Rh3 Ti5 (P63/mcm, #193), Mo_{Ti} defect (8-fold site), 1 out of 20 by r²SCAN → D(E) averaged from about 0.4 eV below to about 0.4 eV above EF 1.038 states/eV per atom
Bi2CuO4 (P4/ncc), Pt substituting for Cu, 1 in 4 by PBEsol+DMFT (remark: not the ground state) → largest long-lived d-shell local moment in the paramagnetic state 0.848 μ_B, largest instantaneous d-shell moment m_inst 0.941 μ_B
Ga9 Hf2 Mg1 (P4/mmm, #123), Ta_{Hf} defect, 1 out of 8 by HSE (remark: doubtful: it includes the strain energy of another functional's geometry) → ΔE_sub 1.3 eV
Ac1 K1 Se1 Te1 (R3m, #160) by r²SCAN → hole effective mass (harmonic mean over directions) 0.620 m_0
Mo1 Se1 Te3 V1 (C2/m, #12), sheet, layer count 4 by rVV10 → average nearest-neighbor distance 2.620 Å, thickness t measured between outermost atomic centres 24.16 Å, avg. interlayer spacing 6.813 Å
Gd1 Ge2 Mn1 O7 (Cmme, #67) by HSEsol → calculated width of the largest electronic gap close to EF 3.522 eV, calculated energy separation between the highest filled and lowest empty states 3.522 eV, maximum local spin moment 6.944 μ_B
cadmium tin diarsenide (P-4m2, #115), Bi_{As} defect, 1 out of 16 by HSE → calculated energy separation between the highest filled and lowest empty states 0.101 eV
Hf2PtNiSi2 (R3m), (11-20) surface, 4.2 Å film by HSE12s → calculated bandgap energy 0.4 eV